Computed values

| Crystal | Symmetry | Functional | Result |
|---|---|---|---|
| AlV3 | No. 123 | r²SCAN | colour CIELAB (L*) 79; colour CIELAB (a*) 1; colour CIELAB (b*) 1; colour CIELAB (C*) 1 |
| Mn4Cu3HoO12 | No. 204 | r2SCAN+U | volume 9.5 Å³/atom |
| In6Au12Ag | No. 2 | r²SCAN | states at Fermi level with spin-orbit coupling 0.34 per eV per atom |
| Zn4CuNi3 | No. 139 | r²SCAN | formation energy -0.21 eV/atom |
| Ga4Ir2NiCa | No. 166 | r²SCAN | mean Bader basin volume (Ca) 14.5 Å³; mean Bader basin volume (Ni) 11.3 Å³; mean Bader basin volume (Ir) 23.4 Å³; mean Bader basin volume (Ga) 15.0 Å³ |
| SrPtIn | Pnma | r²SCAN | states at the Fermi level per eV per atom of its element (Sr 4d) 0.36; states at the Fermi level per eV per atom of its element (Pt 5d) 0.23; states at the Fermi level per eV per atom of its element (In 5s) 0.059; states at the Fermi level per eV per atom of its element (In 5p) 0.61 |
| PaCrBa2S6 | No. 14 | r²SCAN | electrons per atom (filled shells, Ba 5p) 6.0; band centre from the valence band top (filled shells, Ba 5p) -12.16 eV; electrons per atom (filled shells, Cr 3d) 4.7; band centre from the valence band top (filled shells, Cr 3d) -2.11 eV; electrons per atom (filled shells, Pa 6d) 3.0; electrons per atom (filled shells, Pa 5f) 1.8 |
| Pt2Ta | No. 63 | r²SCAN | shear modulus 85.2 GPa; Young's modulus 231 GPa; Poisson ratio 0.35; density 19.6 g/cm³; hydrostatic bulk modulus 264 GPa; universal anisotropy index 2.1 |
| MgPt3Ga3 | R-3 | r²SCAN | states at the Fermi level per eV per atom of its element (Pt 5d) 0.17; states at the Fermi level per eV per atom of its element (Ga 4s) 0.047; states at the Fermi level per eV per atom of its element (Ga 4p) 0.28 |
| Ni2NbTi2 | No. 127 | r²SCAN | states at the Fermi level per eV per atom of its element (Ti 3d) 0.76; states at the Fermi level per eV per atom of its element (Nb 4d) 0.83; states at the Fermi level per eV per atom of its element (Ni 3d) 0.37 |
| AuPt2Y3 | No. 65 | r²SCAN | volume 21.7 Å³/atom |
| Ir4Tm3Ge13 | No. 223 | r²SCAN | density 10.3 g/cm³ |